Simulation summary

a free-standing (001) film of 6 cation layers cut from monoclinic (P21/c) HfO2, 2×1 cell, bare, doped with 2 Al for Hf and 1 O vacancy per 53 Å² cell, dopants in the second cation layer
functional: one-shot HSE06 on r2SCAN+rVV10 orbitals and geometries
remark: not checked against measurements
solution energy (taking up corundum and giving off monoclinic HfO2): 0.661 eV per Al

isolated slab with 6 metal-atom layers built from bulk P21/c ZrO2 in the (001) orientation, 2×1 cell, bare, doped with 1 Al for Zr and 1 F for O per 54 Å² cell, dopants in the outermost cation layer
functional: one-shot HSE06 on r2SCAN+rVV10 orbitals and geometries
remark: not checked against measurements
solution energy (taking up corundum and HF and giving off monoclinic ZrO2 and H2O): -1.370 eV per Al